{"compound": "C28H34CoN4O12", "space_group": "P-1", "method": "r2SCAN+rVV10", "paramagnetic Curie temperature θp [K]": -0.37}
{"compound": "Sc4Ir3Pt", "space_group": "P4/mmm", "method": "DFT (r2SCAN)", "ρλ along the worst axis [×10⁻¹⁶ Ω m²]": 28.1}
{"compound": "NaScV2O7", "space_group": "C2", "method": "DFT (r2SCAN)", "sodium electric field gradient (Vzz) [×10²¹ V/m²]": 1.50, "ηQ(Na)": 0.44, "unsigned quadrupole coupling constant (QCC) of Na [MHz]": 3.76, "highest NQR transition frequency for Na [MHz]": 1.94, "scandium electric field gradient (Vzz) [×10²¹ V/m²]": 1.34, "ηQ(Sc)": 0.88}
{"compound": "CaSc2Te4", "space_group": "P2/m", "method": "hybrid DFT (HSE06)", "calculated smallest valence-to-conduction band separation at the same k-point [eV]": 0.85, "calculated Eg (with SOC) [eV]": 0.54, "calculated minimum vertical band gap in the presence of SOC [eV]": 0.54}
{"compound": "double perovskite Ca2ScTaO6", "method": "r2SCAN shifted to the HSE06 gap", "RI at 589 nm (53° from the c axis)": 2.03, "index of refraction for b-polarized light (589 nm)": 2.05, "principal refractive index at 589 nm (18° from a)": 2.05}
{"compound": "Mg8InSn4", "space_group": "Pm-3m", "method": "DFT (r2SCAN)", "remark": "metallic, and in good metals electrons carry most of the heat", "B/G ratio": 2.60, "longitudinal acoustic velocity [km/s]": 4.14, "vt [km/s]": 2.09, "Debye velocity [km/s]": 2.34, "Debye temperature (ΘD) [K]": 238, "κL,min [W/(m·K)]": 0.54}
{"compound": "KLiTeCl6", "space_group": "P312", "method": "r2SCAN shifted to the HSE06 gap with spin–orbit coupling", "direct-transition absorption onset at α = 1 × 10⁴ cm⁻¹ [eV]": 3.44, "calculated absorption edge offset above Eg [eV]": 0.00, "direct-transition absorption onset at α = 10 × 10⁴ cm⁻¹ [eV]": 3.52, "α_dir(589 nm) [per μm]": 0.00, "photovoltaic efficiency limit of a 0.5 μm film from direct optical transitions [%]": 1.5}
{"compound": "La2YRu", "space_group": "Cmcm", "method": "DFT (r2SCAN)", "average Bader volume of La [Å3]": 29.2, "average Bader volume of Y [Å3]": 25.4, "average Bader volume of Ru [Å3]": 34.5}
{"compound": "Nb4SnC2P", "space_group": "P-6m2", "method": "DFT (r2SCAN)", "shortest Nb–C bond length [angstrom]": 2.19, "shortest Nb–P bond length [angstrom]": 2.56, "shortest Nb–Sn bond length [angstrom]": 3.00}
{"compound": "copper germanium sulfide (Cu2GeS3)", "space_group": "Imm2", "method": "DFT (r2SCAN)", "spectral position of the reflectivity minimum [nm]": 520, "R_min at the reflectivity dip [%]": 26}
{"compound": "Ho2CuB4O10", "space_group": "P21/c", "method": "DFT (r2SCAN)", "CBM effective mass [m_0]": 18.00}
{"compound": "TaPtSi", "space_group": "P-62m", "method": "DFT (r2SCAN)", "absorptive part of the interband relative permittivity at 0.5 eV": 46, "absorptive part of the interband relative permittivity at 0.75 eV": 31, "absorptive part of the interband relative permittivity at 1 eV": 23, "absorptive part of the interband relative permittivity at 1.25 eV": 25, "absorptive part of the interband relative permittivity at 1.5 eV": 29, "absorptive part of the interband relative permittivity at 2 eV": 15}